With DD-PBE0 on HSE06 geometries, we obtain for a substitutional Ru impurity at the Zn site in zincite (ZnO) (charge +1, spin 5/2, about C3v symmetry, nucleus: Zn with 4 O at 1.95 to 2.01 Å, 3.3 Å from the atom with the most spin, mean of 6 alike) (remark: the isotropic part lacks core polarization) an isotropic ⁶⁷Zn hyperfine coupling a of 0.22 MHz and an axial ⁶⁷Zn hyperfine coupling b (A∥ = a + 2b) of 0.20 MHz.